DFT results

At the r2SCAN+rVV10 level, CaAgSCl [Pnma] shows a cell volume per atom of 23.6 Å^3/atom. According to r2SCAN+rVV10, Ga8O11F2 [C2/m, #12] has a cell volume per atom of 10.4 Å^3/atom. At the r2SCAN meta-GGA level, Ni2Ir3Ga3 [P4/mmm, #123] shows a cell volume per atom of 13.0 Å^3/atom. At the r2SCAN+rVV10 level, Ba4Te3 [R-3m, #166] shows a cell volume per atom of 48.2 Å^3/atom. According to r2SCAN0, AgAl7F24 [P-1] (no spin) has a cell volume per atom of 10.8 Å^3/atom. According to r2SCAN meta-GGA, UZr3C4 [P2/c, #13] has a cell volume per atom of 13.7 Å^3/atom. According to r2SCAN meta-GGA, Li8Sr8Mg2Ga8Al13SiN31 [P1, #1] has a cell volume per atom of 11.9 Å^3/atom. At the r2SCAN meta-GGA level, K5Pt2Au(HSO3)2(SO3)2Cl4 [P1, #1] shows a cell volume per atom of 18.9 Å^3/atom.